α-Al2O3 (space group R-3c), Fe interstitial defect, charge -1, spin 1/2, about C1 symmetry, nucleus: Al with 6 O at 1.73 to 2.02 Å, 4.49 Å from the atom with the most spin
functional: hybrid DFT (HSE06)
remark: this charge is never the stable one
quadrupole coupling constant C_Q(²⁷Al): -12.1 MHz
EFG asymmetry parameter η: 0.15
site spin magnetisation (Voronoi-cell integration): -0.003 electrons
s contribution to the site's PAW-sphere spin magnetisation: -0.002 electrons
p-orbital spin population in the atom's PAW sphere: -0.002 electrons
atomic d spin population ρ_d (PAW sphere): -0.001 electrons